Computed values

DFT (r2SCAN) predicts that InTiNbO6 (P4_2) has a heat of formation of -2.7 eV per atom.
isotropic Eliashberg theory in PBEsol gives NaLi4 (R-3m) a superconducting T_c within the isotropic approximation to Eliashberg theory of 0.0 K.
r²SCAN+D4 predicts that GeSiS4 (P-42c) has a calculated energy band gap of 1.4 eV.
HSE06, on the structure from r²SCAN+rVV10, of the electrons alone, at long wavelengths predicts that Tl2TiO3 (Pnma) has a refractive index n (HSE06) of 2.373 and a Δn (HSE06) of 0.035.
DFT (PBEsol) gives Y2B3C5 (Amm2) a ρ of 4.58 g/cc and a density of states at the Fermi energy of 0.19 per eV per atom.
r²SCAN+rVV10, for the best-conducting or the mean polarisation predicts that Lu2MgRh (Fm-3m) has a lowest plasmon energy for the most conductive or the average polarisation of 11.04 eV.
r²SCAN+rVV10 predicts that Zr2Co (I4/mcm) has a largest site-resolved magnetic moment of 0.82 Bohr magnetons, a saturation magnetization of 0.00 T, a magnitude of the spin polarisation of the Fermi-level density of states of 0.0 % and an energy change from FM to the most stable non-FM ordering of -16 meV per magnetic atom.
DFT (r2SCAN) predicts that Hf6Cu8Be15 (Fm-3m) has a heat of formation of -0.3 eV per atom.
DFT (r2SCAN) gives LiIrBeAl (F-43m) an electrical resistivity of a square nanowire 8 nm wide at 300 K (r2SCAN) of 20.6 uOhm cm.
a learned potential predicts that Li2PdZnGa2 (P-3m1) (pair: Ga Zn) has a lowest two-atom swap energy from a machine-learned potential of 0.13 eV and an energy above this structure of the most favorable alternative small-cell ordering from a machine-learned interatomic potential of 7 meV atom⁻¹.
r²SCAN+rVV10 predicts that Na2NbO2N (Cmc2_1) has a ρ of 3.62 g/cc, a signed distance to the hull of all other phases (positive above) of 35 meV atom⁻¹ and an E_coh of 5.21 eV per atom.
r²SCAN+rVV10 gives Y2PBr2 (P-3m1) a ρ of 4.54 g/cc, a signed distance to the hull of all other phases (positive above) of -73 meV atom⁻¹, an E_coh of 5.07 eV per atom and a density of states at the Fermi energy of 0.25 per eV per atom.
DFT (PBEsol) gives Co3SiP5 (Pmn2_1) an atomic volume of 13 Å³ per atom.
r²SCAN+rVV10 predicts that BiBr3 (P21/c) has a calculated energy band gap of 2.8 eV.
DFT (r2SCAN) gives NiIrH6 (P-1) a heat of formation of 0.2 eV per atom.
isotropic Eliashberg theory in PBEsol gives IrZn2 (P4/mmm) a superconducting T_c within the isotropic approximation to Eliashberg theory of 0.0 K. When IrZn2 (phase not stated) is measured, the superconducting temperature is 0.78 K.
r²SCAN+D4 gives BiI2Cl (C2/m) an atomic volume of 40 Å³ per atom.
hybrid DFT (HSE06) gives GaN5S5Cl4 (P1) a calculated E_g^dir of 2.72 eV.
r²SCAN+rVV10 gives Sn2SeS (P4/mmm) a ρ of 5.67 g/cc, a signed distance to the hull of all other phases (positive above) of 80 meV atom⁻¹, an E_coh of 3.60 eV per atom and a density of states at the Fermi energy of 0.02 per eV per atom.
r²SCAN with spin-orbit coupling predicts that BaGaSnH (P3m1) has an α_R (VBM, r2SCAN) of 0.01 eV Å and a valley splitting energy at the top of the valence band with the r2SCAN meta-GGA of 0.000 meV.
r²SCAN with independent particles and HSE06's gap, at long wavelengths predicts that InGaTeO6 (P312) (gap: HSE06, wavelength: 1064, thickness: 500) has a long-wavelength refractive index (IPA) of 1.97 and a long-wavelength birefringence in the independent-particle approximation of 0.050.
DD-r²SCANH with spin-orbit coupling predicts that Hg2AlPSe2 (Imm2) has an excess of the smallest direct bandgap over the fundamental bandgap at the DD-r2SCANH level of 0.00 eV.
DFT (r2SCAN) gives AlGeSbTe (P3m1) a heat of formation of -0.2 eV per atom.
DFT (PBE) gives Tl2YSbS4 (P2/m) an atomic volume of 27 Å³ per atom.
DFT (r2SCAN) predicts that YPtSi (Pnma) (NSP calculation) has a calculated energy band gap of 0.0 eV.
DFT (PBEsol) gives Ra2Ba4O (C222) a calculated energy band gap of 0.0 eV.
DFT (PBE) predicts that Li2AgPb (Fm-3m) has a heat of formation of -0.3 eV per atom.
DFT (r2SCAN) predicts that BaCoP (P2_13) has an atomic volume of 21 Å³ per atom.
hybrid DFT (HSE06) gives InHSeS (Cmc2_1) a calculated energy band gap of 2.2 eV.
DFT (r2SCAN) gives Li17Sr6Si7 (Fm-3m) a ρ of 2.18 g/cc, a signed distance to the hull of all other phases (positive above) of 34 meV atom⁻¹, an E_coh of 2.63 eV per atom and a density of states at the Fermi energy of 0.28 per eV per atom.
DFT (r2SCAN) gives LiCaPb (P-6m2) an intrinsic resistivity at 300 K of 54 uOhm cm.
hybrid DFT (HSE06) predicts that Li2CeI6 (P-31m) has a calculated E_g^dir of 1.89 eV.